At the RPBE//rev-vdW-DF2 level, CH3NH* → CH3* + NH* on Co(0001) shows a transition-state energy relative to the adsorbed reactant of 1.30 eV.
At the DFT (r2SCAN) level, the Ru-O pair (Ru on Al's site and interstitial O) in aluminium (Fm-3m) (supercell of 108 sites, d_pair = 2.23 Å, no host neighbors in common, CN(O–Al) = 3) (remark: not checked against measurements) shows a pair binding energy (positive when binding is favorable) of -0.728 eV.
According to DFT (PBEsol), nickel cluster (n = 4) on a bare TaN(100) substrate in the distorted cubic phase (lowest-energy structure found, unreacted with the surface) (remark: the same calculation in r2SCAN+rVV10 missed its lab check; a much lower form may have been missed; a soft, vacancy-free slab, unlike the real crystal; the flat form isn't level) has a cluster binding energy per atom vs. separated adatoms on the surface (positive = bound) of 0.56 eV, an energy cost of splitting off one atom as an isolated adatom of 0.73 eV, an E_form per atom (vs. bulk metal) of 0.94 eV, a binding energy per atom relative to free atoms (positive = bound) of 4.52 eV and an energy cost of dividing into two surface-bound clusters with 2 and 2 atoms of 0.55 eV.
At the HSE06 on r2SCAN+rVV10 geometries level, wurtzite AlN alloyed with Mg and Ta at 25% and 12.5% of the cation sites, respectively (fully relaxed, one Al30Mg12Ta6N48 SQS, lowest unconstrained polarization switching pathway found for 48 f.u.) shows a calculated band gap E_g (at the transition state) of 2.31 eV.